Calculated properties

| Compound | Method | Remark | Result |
|---|---|---|---|
| β-(Al0.375Ga0.625)2O3/β-(Al0.25Ga0.75)2O3 heterojunction, pseudomorphic on β-(Al0.25Ga0.75)2O3(001) | a dielectric-dependent hybrid + SOC | - | conduction band lineup (β-(Al0.25Ga0.75)2O3 measured from β-(Al0.375Ga0.625)2O3) -0.235 eV; calculated bandgap of β-(Al0.375Ga0.625)2O3 5.87 eV; calculated bandgap of β-(Al0.25Ga0.75)2O3 5.55 eV |
| Y0.5Bi0.5ScO3/NaTa0.25Nb0.75O3 on SrTiO3(001) | a dielectric-dependent hybrid + SOC | this method failed a lab check: barrier for electrons | conduction band lineup (NaTa0.25Nb0.75O3 measured from Y0.5Bi0.5ScO3) -1.80 eV |
| Al0.125Ga0.875As0.375Sb0.625/GaAsSb (Sb content 43.75%) heterojunction, pseudomorphic on InP(110) | HSE06 + SOC | - | conduction band lineup (GaAs0.5625Sb0.4375 measured from Al0.125Ga0.875As0.375Sb0.625) -0.297 eV; valence band lineup (Al0.125Ga0.875As0.375Sb0.625 measured from GaAs0.5625Sb0.4375) 0.102 eV; calculated bandgap of Al0.125Ga0.875As0.375Sb0.625 0.848 eV; calculated bandgap of GaAs0.5625Sb0.4375 0.653 eV |
| Si0.71875Ge0.1875Sn0.09375/Si0.71875Ge0.28125 on Si0.71875Ge0.28125(001) | HSE06 + SOC | - | conduction band lineup (Si0.71875Ge0.28125 measured from Si0.71875Ge0.1875Sn0.09375) 0.0151 eV; valence band lineup (Si0.71875Ge0.1875Sn0.09375 measured from Si0.71875Ge0.28125) 0.270 eV; calculated bandgap of Si0.71875Ge0.1875Sn0.09375 0.726 eV; calculated bandgap of Si0.71875Ge0.28125 1.01 eV |
| Ge/GeSn (Sn content 12.5%) heterojunction, pseudomorphic on Si0.1875Ge0.8125(110) | HSE06 + SOC | - | conduction band lineup (Ge0.875Sn0.125 measured from Ge) -0.220 eV; valence band lineup (Ge measured from Ge0.875Sn0.125) -0.273 eV; calculated bandgap of Ge 0.662 eV; calculated bandgap of Ge0.875Sn0.125 0.170 eV |
| In0.3125Al0.6875Sb/In0.4375Al0.3125Ga0.25As0.0625Sb0.9375 on In0.3125Al0.6875Sb(001) | HSE06 + SOC | - | conduction band lineup (In0.4375Al0.3125Ga0.25As0.0625Sb0.9375 measured from In0.3125Al0.6875Sb) -0.524 eV; valence band lineup (In0.3125Al0.6875Sb measured from In0.4375Al0.3125Ga0.25As0.0625Sb0.9375) -0.135 eV; calculated bandgap of In0.3125Al0.6875Sb 1.34 eV; calculated bandgap of In0.4375Al0.3125Ga0.25As0.0625Sb0.9375 0.684 eV |
| AlGaAs (Al content 68.75%)/InGaAs (In content 12.5%) heterojunction, pseudomorphic on GaAs(001) | HSE06 + SOC | - | conduction band lineup (In0.125Ga0.875As measured from Al0.6875Ga0.3125As) -0.418 eV; valence band lineup (Al0.6875Ga0.3125As measured from In0.125Ga0.875As) -0.447 eV; calculated bandgap of Al0.6875Ga0.3125As 1.95 eV; calculated bandgap of In0.125Ga0.875As 1.09 eV |
| AlAsSb (Sb content 75%)/GaSb heterojunction, pseudomorphic on AlAs0.1875Sb0.8125(110) | HSE06 + SOC | - | conduction band lineup (GaSb measured from AlAs0.25Sb0.75) -0.230 eV; valence band lineup (AlAs0.25Sb0.75 measured from GaSb) -0.611 eV; calculated bandgap of AlAs0.25Sb0.75 1.48 eV; calculated bandgap of GaSb 0.638 eV |